DFT results

CaGeF6 [R-3m]
functional: PBEsol+D3
calculated smallest direct gap: 4.963 eV